According to DFT-HSE06, CaCd5 (P6/mmm) (on the lattice of CaAu5) has a DOS within ~0.2 eV of EF of 0.346 states/eV per atom.
According to DFT-HSE06, MgLaCu2Zn2 (P-3m1, No. 164) has a softest optical mode frequency at q = 0 (negative if unstable) of 79.48 1/cm.
At the DFT-PBEsol level, Ba2AuP (Fm-3m, No. 225) shows an average volume per atom of 28.9 Å³/atom.
Experimentally, HfO2 (monoclinic, P21/c) has a thermal conductivity of 1.14 W/(m K). Experimentally, HfO2 (phase not stated) has a thermal conductivity of 1.73 W/(m K) (ceramic). At the DFT-PBEsol level, t-hafnium dioxide shows a lattice thermal conductivity (κxx + κyy + κzz)/3 at room temperature of 4.596 W m⁻¹ K⁻¹, a κph(300 K) perpendicular to the c axis of 4.940 W m⁻¹ K⁻¹, a c-axis κ_lat at room temperature of 3.909 W m⁻¹ K⁻¹ and an isotropic average of the lattice thermal conductivity tensor at room temperature in the absence of isotopic disorder of 4.600 W m⁻¹ K⁻¹.